Simulation summary

CdCl2-type CdBr2 in R-3m, +2.4% biaxial strain in the (0001) plane, other dimensions held
functional: PET-OMat-S+D3(BJ) (machine-learned potential)
strain energy per atom: 6.106 meV atom⁻¹
average in-plane normal stress (+ tensile, − compressive): 1.337 GPa

cubic zinc monoselenide, +2% uniaxial deformation along [111]
functional: MACE-MPA-0 (machine-learned potential)
strain energy per atom: 2.709 meV atom⁻¹
longitudinal stress in uniaxial tension (+) or compression (−): 1.832 GPa

osbornite (titanium(III) nitride), +3.6% uniaxial deformation along [001]
functional: MEAM (force field)
strain energy per atom: 20.88 meV atom⁻¹
longitudinal stress in uniaxial tension (+) or compression (−): 18.55 GPa

zinc-blende ZnS in F4̄3m, -1% uniaxial deformation along [111]
functional: PBE+D3(BJ)
strain energy per atom: 0.749 meV atom⁻¹
longitudinal stress in uniaxial tension (+) or compression (−): -1.172 GPa